First-principles data

reaction intermediate of Hf(CH3O)4 + Al(CH3)3 → Hf(CH3O)3(CH3) + Al(CH3O)(CH3)2 (ligand exchange, gas phase), spin multiplicity 1, containing both the breaking and the forming bonds / ωB97X-D3(BJ) / Hf-O distance (bond that the reaction breaks): 2.09 Å / Hf-O Mayer bond order (bond that the reaction breaks): 0.60 / Al-C distance (bond that the reaction breaks): 2.04 Å / Al-C Mayer bond order (bond that the reaction breaks): 0.78 / Hf-C distance (bond that the reaction forms): 2.61 Å / Hf-C Mayer bond order (bond that the reaction forms): 0.31
the gas-phase reaction HfCp2Cl2 + HOSiH2OSiH2OH → Hf(OSiH2OSiH2OH)CpCl2 + CpH, second reactant: a molecular model of a pair of neighbouring silanols; surface modeled: silica / ωB97X-D3(BJ) / Hf-O distance (new bond in the first product): 1.93 Å / Hf-O Mayer bond order (new bond in the first product): 1.03 / H-O distance (new bond in the first product): 0.97 Å / H-O Mayer bond order (new bond in the first product): 0.90 / Hirshfeld charge on the Hf in the first product: 0.64 e / H-C distance (new bond in the second product): 1.11 Å
the third transition state in the aqueous cleavage of the Hf-O bond of Hf(OH)3-OZr(OH)3 (a cluster model of doped or mixed HfO2) by H2O2 (keeping its O-O bond), 3 further explicit waters, etchant at 1 mol/L, a path on which the metal first binds the new group; at this point: Hf-O forms and 2 H transfers / B3LYP-D4/C-PCM / Hf-O distance (bond to the leaving group): 2.182 Å / magnitude of the imaginary frequency: 800 cm-1 / Hf-O distance (forming bond): 2.151 Å / angle between the forming bond and the bond to the leaving group: 165 degrees
the first transition state in the aqueous cleavage of the Hf-O bond of HfF3-OSi(OH)3 (a cluster model of a silicate of Hf) by H2O2 (keeping its O-O bond), 3 further explicit waters, etchant at 1 mol/L, a path on which the metal first binds the new group; at this point: Hf-O forms / B3LYP-D4/C-PCM / Hf-O distance (bond to the leaving group): 2.054 Å / magnitude of the imaginary frequency: 104 cm-1 / Hf-O distance (forming bond): 2.857 Å / angle between the forming bond and the bond to the leaving group: 64 degrees